Calculated properties

An O atom (in HMoO3; bonded to H and Mo; accepting an H bond from O, donating an H bond to O) of the adsorbed product of the step O-MoO2Cl* + H2O → O-MoO2(OH)* + HCl (earlier: MoO2Cl2 binds at O-H and loses Cl as HCl) on amorphous InGaZnO4 with 6.9 OH per nm² (coverage 0.86 per nm²) was studied in HSE06 ΔSCF on r2SCAN+rVV10 geometries (remark: its lab check passed, but had no case like this; one small patch, and a learned potential made the glass; the surface is metastable, as it has a lower form; the product may have lower forms), where its core-level O 1s binding energy (from the vacuum level of the adsorbate-free surface, calibrated to one measured line) equals 536.54 eV and its core-level O 1s binding-energy shift (relative to the substrate's own line) equals 2.01 eV.
A surface O atom (bonded to H and 2 Hf; 0.1 Å above the adsorbate-free surface's top heavy atom) beside reacted EtSH (split into C2H5S (on Hf) and H (on O)) on pristine monoclinic HfO$_2$(001) (surface coverage 0.95 nm⁻²) was studied in HSE06 ΔSCF on r2SCAN+rVV10 geometries (remark: its lab check passed, but had no case like this; the surface is metastable, as it has a lower form; other products may be lower), where its core-level O 1s binding energy (from the vacuum level of the adsorbate-free surface, calibrated to one measured line) equals 537.73 eV and its core-level O 1s binding-energy shift (relative to the substrate's own line) equals 1.69 eV.
A surface O atom (bonded to H and 2 Al; donating an H bond to O; 2.5 Å below the adsorbate-free surface's top heavy atom) beside intact adsorbed Al(NMe2)3 on amorphous Al$_2$O$_3$ with 7.2 OH groups/nm² (surface coverage 0.90 nm⁻²) was studied in HSE06 ΔSCF on r2SCAN+rVV10 geometries (remark: its lab check passed, but had no case like this; one small patch, and a learned potential made the glass; the surface is metastable, as it has a lower form; at best metastable, as a reacted form is lower; a bond of the surface opens), where its core-level O 1s binding energy (from the vacuum level of the adsorbate-free surface, calibrated to one measured line) equals 538.03 eV and its core-level O 1s binding-energy shift (relative to the substrate's own line) equals 2.04 eV.
An O atom (bonded to 1 Al at 1.80 Å, 1 W at 2.01 Å and 1 Zr at 2.20 Å; bonded to the added Al; 1.9 Å into the orthorhombic Hf0.5Zr0.5O2 from the electrode's outer plane that the polarization points towards) at Al on Zr's site (3.1 Å into the orthorhombic Hf0.5Zr0.5O2 from the electrode's outer plane that the polarization points towards) in a stack of orthorhombic Hf$_{0.5}$Zr$_{0.5}$O$_2$ MIM structure (W(001) electrodes, O excess of 6.0 atoms/nm²) was studied in PBEsol ΔSCF on r2SCAN geometries (remark: atoms' shifts narrowly missed their lab check; one small model of the interface; the stack has a lower, rebuilt form; the oxide's binding energies are probably too high), where its core-level O 1s binding energy (from the Fermi level, calibrated to one measured line) equals 530.39 eV.
Within r2SCAN ΔSCF on r2SCAN+rVV10 geometries, a surface O atom (bonded to Si, and to Si of the adsorbate; 0.1 Å above the adsorbate-free surface's top heavy atom) beside the adsorbed product of the step O-SiH2I* + H2O → O-SiH2(OH)* + HI (earlier: SiH2I2 binds at O-H and loses I as HI) on (101) surface of α-cristobalite SiO$_2$ with a single-silanol density of 4.9 nm⁻² (surface coverage 0.61 nm⁻²) (remark: its lab check passed, but had no case like this; the product may have lower forms) is found to have a core-level O 1s binding energy (from the vacuum level of the adsorbate-free surface, calibrated to one measured line) of 537.98 eV, a core-level O 1s binding-energy shift (relative to the substrate's own line) of 0.00 eV, an initial-state part of the O 1s shift (relative to the substrate's own line) of -0.14 eV and a final-state (screening) part of the O 1s shift (relative to the substrate's own line) of 0.14 eV.
Within PBEsol ΔSCF on r2SCAN geometries, an O atom (bonded to 3 Al at 1.76 to 1.89 Å; 3.7 Å into the amorphous Al2O3 from the electrode's outer plane) in a stack of a-Al$_2$O$_3$ between ruthenium (0001) contacts (remark: atoms' shifts narrowly missed their lab check; one small model of the interface; the stack has a lower, rebuilt form; the oxide's binding energies are probably too high) is found to have a core-level O 1s binding energy (from the Fermi level, calibrated to one measured line) of 531.75 eV.
An O atom (bonded to C and Si, and to Al of the surface) of intact adsorbed SiMe3(OMe) on bare NiAl(110) (coverage 1.08 per nm²) was studied in PBEsol ΔSCF on r2SCAN+rVV10 geometries (remark: its lab check passed, but had no case like this; the hole is probably overscreened in this small cell), where its core-level O 1s binding energy (from the Fermi level, calibrated to one measured line) equals 533.17 eV.
Within PBEsol ΔSCF on HSE06 geometries, the mean line of the regular O atoms inside the amorphous HfO2 in a stack of HfO$_2$ film on the Si(001) substrate (remark: one small model of the interface) is found to have a core-level O 1s binding energy (from the valence band maximum of Si, calibrated to one measured line) of 530.58 eV.
A surface O atom (bonded to 3 Mo, and to Ru of the adsorbate; 0.1 Å above the adsorbate-free surface's top heavy atom) beside reacted tricarbonyl(2,3-dimethylbutadiene)ruthenium (split into C8H10O2Ru (on Mo and O) and CO (on Mo)) on Mo(110) with one threefold-site O atom per two top-layer Mo atoms (2×1 periodicity) (surface coverage 0.89 nm⁻²) was studied in RPBE ΔSCF on r2SCAN+rVV10 geometries (remark: its lab check passed, but had no case like this; other products may be lower), where its core-level O 1s binding energy (from the Fermi level, calibrated to one measured line) equals 530.51 eV.
An O atom (bonded to 3 Hf at 1.97 to 2.08 Å; 4.1 Å into the amorphous HfO2 from the electrode's outer plane) in a stack of amorphous HfO2 between Ti3AlC(001) electrodes was studied in r2SCAN ΔSCF (remark: atoms' shifts narrowly missed their lab check; one small model of the interface; the stack's own moments are left out; the oxide's binding energies are probably too high), where its core-level O 1s binding energy (from the Fermi level, calibrated to one measured line) equals 531.18 eV.
Within PBEsol ΔSCF on r2SCAN+rVV10 geometries, an O atom (bonded to 2 Al and 2 Ru of the surface) of reacted NO (split into N (on Al and Ru) and O (on Al and Ru)) on RuAl(110) (clean surface) (surface coverage 1.00 nm⁻²) (remark: its lab check passed, but had no case like this; other products may be lower) is found to have a core-level O 1s binding energy (from the Fermi level, calibrated to one measured line) of 529.81 eV.
A surface O atom (bonded to 3 Ru, and to Hf of the adsorbate; 0.2 Å above the adsorbate-free surface's top heavy atom) beside reacted HfCp2Me2 (split into C11H13Hf (on O) and CH3 (on Ru)) on O-precovered Ru(0001) (0.25 ML, hcp sites, 2×2) (surface coverage 0.99 nm⁻²) was studied in r2SCAN ΔSCF on r2SCAN+rVV10 geometries (remark: its lab check passed, but had no case like this; other products may be lower), where its core-level O 1s binding energy (from the Fermi level, calibrated to one measured line) equals 530.63 eV.